Computed values

When PdRuSi (P-62m) is calculated with r2SCAN+rVV10 (remark: doubtful: it includes the strain energy of another functional's geometry), the formation energy is -0.40 eV atom⁻¹.
When monoclinic hafnium zirconate (Pc) is calculated with PBE, the formation energy is -3.51 eV atom⁻¹.
When tetragonal Mo1 S6 W1 (P4mm) is calculated with PBEsol (remark: doubtful: it relaxed to a cell whose proportions differ from the given one's by over 8%), the formation energy is -0.06 eV atom⁻¹.
We ran PBE on trigonal Ge3 N8 Si3 (P31c) (remark: doubtful: it includes the strain energy of another functional's geometry) and found that its formation energy is -0.54 eV atom⁻¹.
We ran LDA on trigonal Ge3 Hf1 Sn4 (P3m1) and found that its formation energy is 0.27 eV atom⁻¹.
We ran PBE on trigonal Al1 As3 B2 (P3m1) (remark: doubtful: it includes the strain energy of another functional's geometry) and found that its formation energy is 0.01 eV atom⁻¹.
When TaNbRu2 (P4/mmm) is calculated with PBE (remark: doubtful: it includes the strain energy of another functional's geometry), the formation energy is -0.23 eV atom⁻¹.
We ran vdW-DF-C09 on tetragonal Hf1 O6 Pb2 Ti1 (P4mm) and found that its formation energy is -2.72 eV atom⁻¹.
When trigonal Hg4 S3 Se1 (P3m1) is calculated with PBE, the formation energy is -0.14 eV atom⁻¹.
When rhombohedral Al3 In1 O6 (R3) is calculated with MACE-MPA-0 (machine-learned potential), the formation energy is -2.75 eV atom⁻¹.
We ran SevenNet-l3i5 (machine-learned potential) on cubic Hf1 Ti1 W4 (F-43m) and found that its formation energy is -0.11 eV atom⁻¹.
When monoclinic Au1 Bi1 O7 P2 (C2) is calculated with PBEsol, the formation energy is -1.68 eV atom⁻¹.